reaction Ti(CH3)2Cp2* → Ti(CH3)Cp2* + CH3* on Al-terminated Al3Ti(110) / rev-vdW-DF2 (remark: it probably has a faster way to split; an earlier saddle may be higher) / Ti-C distance in the transition state (breaking bond): 3.38 Å / magnitude of the transition state's imaginary frequency (rigid slab): 82 cm-1 / net Bader charge on the adsorbate in the transition state: -0.86 e / zero-point correction to the forward barrier: -0.07 eV
reaction Ti(C2H5)(CH3)Cl2* + H* → Ti(CH3)Cl2* + C2H6* on Al-terminated γ-TiAl(110) / rev-vdW-DF2 (remark: a much lower path may exist) / Ti-C distance in the transition state (breaking bond): 2.33 Å / C-H distance in the transition state (forming bond): 1.64 Å / magnitude of the transition state's imaginary frequency (rigid slab): 585 cm-1 / net Bader charge on the adsorbate in the transition state: -1.70 e / zero-point correction to the forward barrier: -0.03 eV
Ti(CH3)(NH2)Cl3* → Ti(NH2)Cl3* + CH3* on N/Ti-terminated TiN(100) / rev-vdW-DF2 / Ti-C distance in the transition state (breaking bond): 3.62 Å / magnitude of the transition state's imaginary frequency (rigid slab): 53 cm-1 / net Bader charge on the adsorbate in the transition state: -1.11 e / zero-point correction to the forward barrier: 0.00 eV
reaction Ti(N(CH3)2)(Cp)* → Ti(N(CH3)2)* + (Cp)* on Si-terminated TiSi(210) (axes b < c < a) / rev-vdW-DF2 / Ti-C distance in the transition state (breaking bond): 3.43 Å / magnitude of the transition state's imaginary frequency (rigid slab): 60 cm-1 / net Bader charge on the adsorbate in the transition state: -0.09 e / zero-point correction to the forward barrier: -0.08 eV
Ti(CH2)Cl3* → TiCl3* + CH2* on the Si-terminated C49-TiSi2(021) surface (a < c < b) / rev-vdW-DF2 / Ti-C distance in the transition state (breaking bond): 3.02 Å / magnitude of the transition state's imaginary frequency (rigid slab): 57 cm-1 / net Bader charge on the adsorbate in the transition state: -1.01 e / zero-point correction to the forward barrier: -0.01 eV